Q: What does r²SCAN+rVV10 give for monoclinic HfO2, space group P21/c, anion-doped with carbon (3.12% of anion sites) and containing 3.12% compensating oxygen vacancies (no external stress, supercell composition Hf32C2O60)?
A: The mean Bader charge of Hf is 2.68 e, the mean Bader charge of C is -1.93 e and the mean Bader charge of O is -1.36 e.